Calculated properties

[DFT (PBE)] LaYV₂O₆ (Pmn2₁, no. 31): electronic density of states near the Fermi level (within about 0.4 eV) = 0.474 states/eV per atom, spin polarization near EF = 99.49 %, maximum site-projected spin moment = 2.035 μ_B